First-principles data

PBEsol+D3(BJ) predicts that Se on the Br site in a sheet of LaBrI2 (substitution level 1/8) has an ionization energy of 6.15 eV.

PBEsol predicts that a Pb3SnS2Se2(110) slab (P4/mmm, no. 123) (8.9 Å thick layer) has an ionization energy of 4.23 eV.